Calculated properties

r2SCAN+rVV10 run on Cs3KCu2P2 (No. 6) finished: ΔE_hull = 13 meV atom⁻¹, cohesion energy = 2.74 eV/atom, crystal density = 4.27 g cm⁻³
hybrid DFT (HSE06) run on Pu2MnH6 (No. 225) finished: theoretical electronic band gap = 0.00 eV